When Co2Rh3Ir3 in #71 is calculated with HSE, the calculated bandgap energy is 0.00 eV.